First-principles data

crystal	method	Fermi level at 300 K [eV]	acceptor level [eV]	log10 of the solubility per cm³	supersaturation [eV]
ZnO, doped with 10^15.9 cm⁻³ Na and 10^16 cm⁻³ Si, grown at 900 °C with anion share 1	VASP (PBEsol)	0.420	0.234	17.31	0.477